First-principles data

[r2SCAN] Ti3W13 [Amm2]: magnetic moment = 0.00 μB/atom
[r²SCAN+rVV10] Ba₂MnTe₃ [Pnma]: magnetic moment = 0.00 μB/atom
[r²SCAN+U] Mn₂Sn₃O₈ [C2/m]: magnetic moment = 0.00 μB/atom
[r²SCAN+rVV10] SmPdGa₃ [I-4m2] (remark: 4f moments left out): magnetic moment = 0.00 μB/atom